Simulation summary

Within r2SCAN meta-GGA, C_O in A-lanthanum(III) oxide (lowest-energy configuration for each charge state) (remark: not checked against measurements) is found to have a ΔV_rel (q = -2, E_F = E_V) of 11.8 Å³, a charge-state -2 relaxation volume, Fermi level pinned to the conduction band edge of 11.2 Å³, a change in formation energy per unit tensile biaxial strain in the (001) plane for charge state -2 with the Fermi level at the valence band maximum of -119 meV/% and a formation energy change per unit tensile strain under [100] uniaxial stress, q = -2, E_F at the valence band maximum of -23 meV/%.

Within r2SCAN on r2SCAN+rVV10 geometries, a C atom (bonded to H and 2 O) of intact adsorbed HCOOH on monoclinic HfO2(-111) hydroxylated to 2.3 bridged and 2.3 terminal OH groups/nm² (adsorbate coverage of 0.76 per nm²) (remark: at best metastable, as a reacted form is lower; less sure, as electrons probably drifted into a level that the hole pulls down) is found to have a Bader charge on C in the core-hole state, including the charge of the hole of 0.53 e and a Bader electrons gained by the adsorbate upon core-hole creation (overestimates the charge transfer) of 0.36.

Within r2SCAN-D4//PBE0-D3(BJ), the gas-phase reaction Ta(OH)5 → Ta(OH)4 + OH (remark: not checked against measurements) is found to have a DH_298 (bond dissociation enthalpy) of 466.2 kJ/mol.

a two-atom system of uncharged Kr and Hg in free space (lowest state found, referenced to the free atoms) was studied in scalar-relativistic LDA (remark: not checked against measurements), where its interatomic potential at 1.4 Å equals 46.75 eV, its interatomic potential at 1.5 Å equals 31.85 eV, its interatomic potential at 1.6 Å equals 21.87 eV, its interatomic potential at 1.8 Å equals 10.56 eV, its interatomic potential at 2 Å equals 5.222 eV and its interatomic potential at 2.2 Å equals 2.601 eV.

the bimolecular surface reaction of AlH3 and RhCl3 adsorbates to AlH3Cl and RhCl2 adsorbates on the (111) face of rhodium was studied in optB88-vdW//rev-vdW-DF2 (remark: this method puts whole depositions too far uphill), where its reaction energy at infinite separation of the adsorbed species equals -0.85 eV.

dangling bond on a silicon atom with two Si and one O nearest neighbors, in the vicinity of the Al2O3/Si(001) interface (0.6 Å into the Si from interface 1, the upper (001) face of Si against Al2O3, total charge 0, reaction: Si-H → H in one of that atom's back bonds) was studied in r2SCAN + harmonic transition-state theory (remark: one path at one site in one model; only H's modes are counted, with one too many at the saddle; no tunnelling; the same calculation in HSE06 missed its lab check), where its ratio of forward rate constants for H and D, k_f(H)/k_f(D), at 125 °C equals 1.4 and its ratio of forward rate constants for H and D, k_f(H)/k_f(D), at 400 °C equals 1.2.

a Si dangling bond (backed by three C) near the interface of nitrided SiO2 on the polar faces of 4H-SiC (0.7 Å into the 4H-SiC from interface 1, the Si face, (0001), of 4H-SiC against nitrided SiO2, total charge +1, reaction: Si-H + H in a bond of the channel → bare Si + H2) was studied in HISS (remark: one path at one site in one model; the bonds that change differ from those named; the same calculation in HSE06 missed its lab check), where its forward reaction barrier equals 0.74 eV, its back-reaction barrier, E_b,rev equals 1.18 eV and its E_FS − E_IS equals -0.43 eV.

molecular N2 at an interstitial site in a-In-Zn-O (In:Zn atomic ratio 1:5) (site beside a cavity, molecular N2 when q = 0, metal-bonded through only one N, N–Zn bond length 2.48 Å, n-type limit with E_F at the CBM, vs. N2 gas) was studied in HISS (remark: a learned potential made the glass; not checked against measurements; without dispersion; one site in one model), where its formation energy in charge state 0 equals 2.15 eV.